La7Bi3N2 in I4/mmm
functional: r2SCAN+rVV10
crystal density: 7.88 g/cm^3
formation energy ΔEcp relative to the most competing phases: 39 meV/atom
E_coh: 5.11 eV/atom
DOS at EF: 0.82 per eV per atom

LaVO4 in I41/a
functional: HSE06 (on a learned potential's structures, which DFT didn't relax again where its forces were small, with any size correction from that potential's own relaxations, and in HSE06's lattice)
HSE06 diffusion barrier for interstitial copper along the most favourable path: 0.979 eV

ScZr6N8 in Fm-3m
functional: r2SCAN meta-GGA
ΔEf: -1.90 eV/atom

PdCd4 in Im-3m, (321) facet
functional: r2SCAN meta-GGA
E_surf: 0.79 J/m^2

VRh in Cmmm, (111) facet
functional: r2SCAN meta-GGA
E_surf: 2.76 J/m^2

SrNiSn3 in I4mm
functional: r2SCAN meta-GGA
ΔEf: -0.44 eV/atom

Co2AuTe4 in Fd-3m, (211) facet, no spin
functional: r2SCAN+rVV10
E_surf: 0.88 J/m^2

Cu2MgGeSe4 in I-42m, (001) facet
functional: r2SCAN meta-GGA
E_surf: 0.33 J/m^2

ScCo2Ni2InSn2 in P-4m2
functional: r2SCAN meta-GGA
crystal density: 8.56 g/cm^3
formation energy ΔEcp relative to the most competing phases: 161 meV/atom
E_coh: 4.12 eV/atom
DOS at EF: 0.51 per eV per atom

Zr16PtAs15 in Im-3m
functional: r2SCAN meta-GGA
volume per atom: 20.4 Å^3/atom

Rb2Te3 in Pnma, (201) facet
functional: the study of adsorption in HSE06 (starting from r2SCAN+rVV10's structures)
ΔE_ads(CO) at the HSE06 level: -0.10 eV

Mg2Ni3P in R-3m, (20-25) facet, no spin
functional: r2SCAN+rVV10
E_surf: 1.82 J/m^2

corundum-type Ga2O3
functional: HSE06 hybrid DFT
calculated energy band gap: 4.70 eV
observed: band gap = 5.1 eV (α, corundum)

Ba3VO6 in Cmc21
functional: HSE06 hybrid DFT
calculated energy band gap: 1.13 eV

Sr5Ta4O15 in P-3m1
functional: r2SCAN+rVV10
bulk modulus B: 141 GPa

MgZn2-type ScRu2
functional: r2SCAN+rVV10
crystal density: 8.55 g/cm^3
formation energy ΔEcp relative to the most competing phases: -20 meV/atom
E_coh: 6.25 eV/atom
DOS at EF: 1.00 per eV per atom

CaZrN2 in R-3m
functional: the study of doping limits (r2SCAN, against HSE06's band edges)
E_pin(p-type) − E_VBM: 0.55 eV
n-type doping limit below the CBM: -1.07 eV
higher of the two doping limits, each measured into the gap from its band edge: 0.55 eV

Li8Pb3 in R-3m
functional: r2SCAN meta-GGA
net magnetization: 0.00 μB/atom

La16RuPd31B32C16 in I-42m
functional: r2SCAN meta-GGA
net magnetization: 0.00 μB/atom

Sc5Hf5Ge6 in Amm2
functional: r2SCAN meta-GGA
Wulff shape elongation: 1.02
flatness of the minimum-surface-energy crystal shape: 1.219
weighted surface energy γ̄ (Wulff shape): 1.65 J/m^2
5 nm particle formation energy: -0.557 eV/atom
particle sphericity from the Wulff construction: 0.95

Mg2ZnTe3 in Cc
functional: r2SCAN meta-GGA
ΔEf: -0.88 eV/atom

Ta2Mo2C3 in C2/m, dilute V solute
functional: r2SCAN meta-GGA
heat of solution of vanadium on the tantalum sublattice: -0.81 eV
heat of solution of vanadium on the tantalum sublattice at the solubility limit: 0.21 eV
misfit volume of substitutional vanadium on the tantalum sublattice: -2.6 Å3

Sc5Pb3 in P63/mcm, (0001) facet
functional: r2SCAN+rVV10
work function: 2.99 eV

K2PtTe2 in Immm
functional: r2SCAN meta-GGA
net magnetization: 0.00 μB/atom

Hf3Sn2 in P4/mbm
functional: r2SCAN meta-GGA
crystal density: 11.66 g/cm^3
formation energy ΔEcp relative to the most competing phases: 75 meV/atom
E_coh: 5.48 eV/atom
DOS at EF: 0.64 per eV per atom

ordered Ga0.25Al0.75As in P-43m
functional: the study of doping limits (r2SCAN, against HSE06's band edges)
n-type doping limit below the CBM: -0.43 eV
E_pin(p-type) − E_VBM: -0.38 eV

Zn16TiW7O32 in C2
functional: r2SCAN+U
ΔEf: -1.75 eV/atom

CdZn2Te3 in Cc
functional: G0W0@r2SCAN (with r2SCAN's spin-orbit coupling added)
calculated direct QP gap (G₀W₀+SOC): 2.00 eV
lowest direct bandgap relative to the fundamental bandgap (one-shot GW with spin-orbit interaction): 0.00 eV

MnFe4SiB2 in I4/mcm, (102) facet
functional: r2SCAN meta-GGA
work function: 4.54 eV

SrCd2Sb2 in P-3m1, (10-11) facet
functional: r2SCAN+rVV10
E_surf: 0.47 J/m^2

NiAsO3 in P-31m, (10-10) facet, on: cation
functional: r2SCAN+U
CO adsorption energy (ΔE_ads) at a cationic metal or metalloid center: -0.75 eV
H2O adsorption energy (ΔE_ads) at a cationic metal or metalloid center: -1.21 eV
CO adsorption energy minus H2O adsorption energy on a metal/metalloid cation: 0.46 eV

HfSn2F8 in C2/m
functional: HSE06 hybrid DFT
calculated energy band gap: 5.06 eV